Cm2SiAt2 in P-3m1, no. 164 / r²SCAN+rVV10 / lightness (L*) 57 / CIELAB a* -3 / colour coordinate b* 2 / C* value in CIELAB color space 4
ZnPtRh2O6 in Cmmm / r2SCAN / volume per atom 11.0 Å³ per atom
Ti4Co5Zn intermetallic in P4/mmm, no. 123 / r2SCAN / B0 157 GPa
ordered Rb0.5K0.5AuTe in P-3m1, no. 164 / r²SCAN+rVV10 / ΔHf -0.73 eV/atom